{"formula": "Li3Sc(BO3)2", "sg": "P21/c", "xc": "r2SCAN", "bulk elastic modulus [GPa]": 99}
{"formula": "Ba2Cu6As5", "sg": "I4/mmm", "xc": "r2SCAN", "bulk elastic modulus [GPa]": 69}